{"formula": "CoNi₂Ga", "sg": "#123", "case": "-1% uniaxial strain along [001]", "xc": "PBEsol", "density of states within about 0.2 eV of the Fermi level [states/eV per atom]": 1.087, "mean Fermi velocity [10⁵ m/s]": 2.056, "spin polarisation near the Fermi level [%]": -70.46, "largest spin moment on one atom [μB]": 1.250, "energy relative to the unstrained cell [meV/atom]": 0.545, "uniaxial stress, positive in tension [GPa]": -1.463}
{"formula": "CaIrAs", "sg": "#187", "xc": "r2SCAN", "density of states within about 0.2 eV of the Fermi level [states/eV per atom]": 0.585, "mean Fermi velocity [10⁵ m/s]": 5.439, "Drude plasma energy (mean over directions) [eV]": 5.783, "Drude plasma energy (in the basal plane) [eV]": 6.840, "Drude plasma energy (along c) [eV]": 2.603, "resistivity times mean free path, ρλ (mean over directions) [10⁻¹⁶ Ω m²]": 10.56}
{"formula": "ScPtZn", "sg": "#63", "xc": "vdW-DF2", "density of states within about 0.2 eV of the Fermi level [states/eV per atom]": 0.566}
{"formula": "CaLa₂SiN", "sg": "#123", "xc": "WC", "density of states within about 0.2 eV of the Fermi level [states/eV per atom]": 0.464}
{"formula": "LaAuSn", "sg": "#186", "case": "+1% biaxial strain in the (0001) plane", "xc": "r²SCAN+D3(BJ)", "remark": "doubtful: the average over energy may be far from the value at the Fermi level itself, and can even change the other way", "density of states within about 0.2 eV of the Fermi level [states/eV per atom]": 0.208}
{"formula": "Mg₂Os₂P", "sg": "#127", "xc": "HSE06", "density of states within about 0.2 eV of the Fermi level [states/eV per atom]": 0.153}
{"formula": "Zr₅Al", "sg": "#65", "xc": "PBEsol", "density of states within about 0.2 eV of the Fermi level [states/eV per atom]": 1.080, "shear modulus (Hill average) [GPa]": 35.28, "Young's modulus (Hill average) [GPa]": 94.90, "Poisson's ratio (Hill average)": 0.345, "longitudinal speed of sound in a polycrystal [km/s]": 4.840, "transverse speed of sound in a polycrystal [km/s]": 2.356}
{"formula": "BaSrAg₄Ge₂Si₂", "sg": "#38", "case": "+3% biaxial strain in the (001) plane", "xc": "HSE06", "density of states within about 0.2 eV of the Fermi level [states/eV per atom]": 0.305, "mean in-plane stress, positive in tension [GPa]": 2.792}
{"formula": "Ta₂W₂MoN₅", "sg": "#156", "case": "+2.4% uniaxial strain along [0001]", "xc": "r2SCAN", "density of states within about 0.2 eV of the Fermi level [states/eV per atom]": 0.420, "energy relative to the unstrained cell [meV/atom]": 9.878, "uniaxial stress, positive in tension [GPa]": 13.29}
{"formula": "Ti2W2N3", "sg": "I4/mmm", "xc": "r²SCAN+SOC", "density of states within about 0.2 eV of the Fermi level [states/eV per atom]": 0.337}
{"formula": "Zr₄PdAg", "sg": "#97", "xc": "r2SCAN", "density of states within about 0.2 eV of the Fermi level [states/eV per atom]": 0.984}
{"formula": "In2GeS", "sg": "R-3m", "xc": "r²SCAN-L", "density of states within about 0.2 eV of the Fermi level [states/eV per atom]": 0.419, "mean Fermi velocity [10⁵ m/s]": 7.560}
{"formula": "Ti₅Al", "sg": "#65", "xc": "HISS", "density of states within about 0.2 eV of the Fermi level [states/eV per atom]": 0.776}
{"formula": "TaO (tantalum(II) oxide)", "sg": "#129", "case": "+1.2% uniaxial strain along [001]", "xc": "HSE06", "density of states within about 0.2 eV of the Fermi level [states/eV per atom]": 0.543, "mean Fermi velocity [10⁵ m/s]": 4.437}
{"formula": "SiGe", "sg": "#146", "case": "at 7.5 GPa", "xc": "GFN1-xTB (tight binding)", "density of states within about 0.2 eV of the Fermi level [states/eV per atom]": 0.127}
{"formula": "Cu₅In", "sg": "#12", "case": "+1.5% biaxial strain in the (001) plane", "xc": "PBEsol", "density of states within about 0.2 eV of the Fermi level [states/eV per atom]": 0.318, "energy relative to the unstrained cell [meV/atom]": 4.208, "mean in-plane stress, positive in tension [GPa]": 3.208}